Calculated properties

Calculations on a lanthanum atom occupying a barium lattice site (4-fold site) in tetragonal Ba$_{4}$Mg$_{3}$ (space group I4/mmm, No. 139) (1 in every 20 substituted) with GGA-PBEsol yield a DOS within ~0.4 eV of E$_{F}$ of 1.055 states/eV per atom. With HSE, we obtain for a bismuth atom occupying a lead lattice site (site 4 of 4) in monoclinic MgPb$_{4}$S$_{2}$Se$_{3}$ (space group Cm, No. 8) (1 in every 12 substituted) an energy of substitution of 1.3 eV. Calculations on a titanium atom occupying a calcium lattice site in rhombohedral Ca$_{2}$RhIn$_{3}$ (space group R$\bar{3}$m, No. 166) (1 in every 8 substituted) with r2SCAN+D3(BJ) yield an energy of substitution of 1.7 eV. With r²SCAN, we obtain for a neutral Hf vacancy in HfTiZnGa (space group I-4m2) (32-atom cell) a DOS within ~0.4 eV of E$_{F}$ of 0.720 states/eV per atom.